Calculated properties

Compound, Theory, Remark, "top of the proposed energy profile, referenced to the individually adsorbed reactants [eV]"
reaction H2* + Br* → HBr* + H* on Sc/Si-terminated ScSi(010) (axes c < a < b), rev-vdW-DF2, "this method missed its lab check; probably too high; no saddle, and the path may rise further", 2.14